How well do first-principles methods describe CsTlO2 (R-3m)?

Lattice constant a. In the lab it is 3.39 Å (α-NaFeO2 type). Calculations give 3.551 Å with r²SCAN and 3.534 Å with HSE06.

Lattice constant c. In the lab it is 20.8 Å (α-NaFeO2 type). Calculations give 20.12 Å with HSE06 and 20.12 Å with r²SCAN.